Within r2SCAN + spin-orbit coupling, Mg2Al2S5 (P-3m1, no. 164) is found to have a spin splitting of the valence band of 0.00 meV, a spin-splitting parameter α of the valence band of 0.00 eV Å, an energy separation of the spin-split conduction bands of 0.00 meV and a conduction-band spin-splitting constant α of 0.00 eV Å.

Within r2SCAN + spin-orbit coupling, potassium hexafluoroniobate (P4_2/mcm, no. 132) is found to have a spin splitting of the valence band of 0.00 meV, a spin-splitting parameter α of the valence band of 0.00 eV Å, an energy separation of the spin-split conduction bands of 0.00 meV and a conduction-band spin-splitting constant α of 0.00 eV Å.